Hf4SnC2As [P-6m2, hexagonal] by r²SCAN → energy of formation -1.0 eV/atom